| Compound | Symmetry | Case | Method | Remark | Result |
|---|---|---|---|---|---|
| amorphous oxide with a metal composition of In:Ga:Zn = 3:1:2 | - | Zn atom (bonded to 5 O at 2.00 to 2.17 Å), no defects, quench #3 | LAK on r2SCAN geometries | such values missed their lab check; a learned potential made the glass; the sign means little, as η is near 1 | quadrupole coupling C_Q of ⁶⁷Zn -17.0 MHz |
| As2 Cu2 Sr1 | I4/mmm, tetragonal | r2SCAN-relaxed structure | r2SCAN + spin-orbit coupling + Boltzmann transport with a constant mean free path | not checked against measurements | transverse orbital magnetoresistance Δρ/ρ (averaged over three axes, with field times mean free path at 100 T nm) 0.92 %; transverse orbital magnetoresistance Δρ/ρ (averaged over three axes, with field times mean free path at 1000 T nm) 30 %; longitudinal orbital magnetoresistance Δρ/ρ (averaged over three axes, with field times mean free path at 100 T nm) 0.25 %; longitudinal orbital magnetoresistance Δρ/ρ (averaged over three axes, with field times mean free path at 1000 T nm) 7.4 % |